DFT-r2SCAN predicts that orthorhombic LaCo<sub>2</sub>Si [Cmcm] has a permittivity at 633 nm (ε1) of -1.5 and a permittivity at 633 nm (ε2) of 22.

r2SCAN+rVV10 predicts that Bi5Se5S2 [C2/m] has a permittivity at 633 nm (ε1) of 20 and a permittivity at 633 nm (ε2) of 13.

DFT-r2SCAN predicts that tetragonal Sr<sub>2</sub>Cu<sub>3</sub>AlGe<sub>4</sub> [P-4m2] has a permittivity at 633 nm (ε1) of 4.4 and a permittivity at 633 nm (ε2) of 10.

r2SCAN+rVV10 gives tetragonal BaGa<sub>2</sub>Bi<sub>2</sub> [I4/mmm] a permittivity at 633 nm (ε1) of 11 and a permittivity at 633 nm (ε2) of 14.

DFT-r2SCAN predicts that orthorhombic Ti<sub>6</sub>VIr<sub>5</sub> [Cmmm] has a permittivity at 633 nm (ε1) of -2.6 and a permittivity at 633 nm (ε2) of 32.

DFT-r2SCAN predicts that orthorhombic La<sub>2</sub>Cu<sub>2</sub>Ga [Immm] has a permittivity at 633 nm (ε1) of -7.4 and a permittivity at 633 nm (ε2) of 22.

DFT-r2SCAN predicts that orthorhombic YAgGa [Imm2] has a permittivity at 633 nm (ε1) of -4.3 and a permittivity at 633 nm (ε2) of 16.

DFT-r2SCAN predicts that La4TaN5 [I4] has a permittivity at 633 nm (ε1) of 3.0 and a permittivity at 633 nm (ε2) of 2.3.

DFT-r2SCAN predicts that orthorhombic Hf<sub>4</sub>ZnGa<sub>3</sub> [Pmm2] has a permittivity at 633 nm (ε1) of -2.9 and a permittivity at 633 nm (ε2) of 13.

DFT-r2SCAN predicts that cubic La<sub>3</sub>Rh<sub>4</sub>Sn<sub>4</sub> [I-43m] has a permittivity at 633 nm (ε1) of 5.1 and a permittivity at 633 nm (ε2) of 21.

DFT-r2SCAN gives Ti2Ga3 [Fdd2] a permittivity at 633 nm (ε1) of 1.2 and a permittivity at 633 nm (ε2) of 20.

DFT-r2SCAN gives YAg2Al2 [I4/mmm] a permittivity at 633 nm (ε1) of -3.5 and a permittivity at 633 nm (ε2) of 9.8.

r2SCAN+U+rVV10 predicts that trigonal InV<sub>2</sub>Cl<sub>6</sub> [P-31m] has a permittivity at 633 nm (ε1) of 3.2 and a permittivity at 633 nm (ε2) of 0.04.

DFT-r2SCAN predicts that Sc3MgAl12 [P4/mmm] has a permittivity at 633 nm (ε1) of 1.8 and a permittivity at 633 nm (ε2) of 44.

r2SCAN+rVV10 gives SrCaIrAl [R3m] a permittivity at 633 nm (ε1) of 0.94 and a permittivity at 633 nm (ε2) of 11.

r2SCAN+rVV10 gives orthorhombic CaY<sub>3</sub>Te<sub>4</sub> [Cmmm] a permittivity at 633 nm (ε1) of -0.08 and a permittivity at 633 nm (ε2) of 2.2.

DFT-r2SCAN gives hexagonal BaCa<sub>2</sub>Ag<sub>6</sub> [P6/mmm] a permittivity at 633 nm (ε1) of -10 and a permittivity at 633 nm (ε2) of 11.

DFT-r2SCAN predicts that orthorhombic Mg<sub>2</sub>PtZn [Pmmn] has a permittivity at 633 nm (ε1) of -20 and a permittivity at 633 nm (ε2) of 17.

DFT-r2SCAN predicts that orthorhombic HfTiPt<sub>2</sub> [Amm2] has a permittivity at 633 nm (ε1) of -1.4 and a permittivity at 633 nm (ε2) of 22.

DFT-r2SCAN predicts that NbV2 [P63/mmc] has a permittivity at 633 nm (ε1) of 2.7 and a permittivity at 633 nm (ε2) of 40.

DFT-r2SCAN predicts that tetragonal YScNi<sub>2</sub> [P4/mmm] has a permittivity at 633 nm (ε1) of -1.2 and a permittivity at 633 nm (ε2) of 9.2.

DFT-r2SCAN gives tetragonal Sr<sub>2</sub>Pd<sub>4</sub>CuP<sub>3</sub> [P-4m2] a permittivity at 633 nm (ε1) of -1.7 and a permittivity at 633 nm (ε2) of 13.

r2SCAN+rVV10 gives monoclinic La<sub>6</sub>P<sub>2</sub>Te<sub>3</sub>S [C2/m] a permittivity at 633 nm (ε1) of 3.7 and a permittivity at 633 nm (ε2) of 1.9.

DFT-r2SCAN predicts that tetragonal HfTa<sub>2</sub>Nb<sub>3</sub> [P4/mmm] has a permittivity at 633 nm (ε1) of -7.0 and a permittivity at 633 nm (ε2) of 12.